Simulation summary

Task: estimate the SCAN+rVV10 result for MgGeO3 (C2/m).
Answer: mean electron effective mass 0.36 electron masses

Task: estimate the r2SCAN+D3(BJ) result for InScB2N4 (I-42m).
Answer: mean electron effective mass 0.61 electron masses

Q: What does DFT-LDA give for YGaSi2O7 (C2)?
A: The mean electron effective mass is 0.48 electron masses.

Q: What does GGA-PBEsol give for HfSn2SSe5 (P3m1)?
A: The mean electron effective mass is 0.38 electron masses.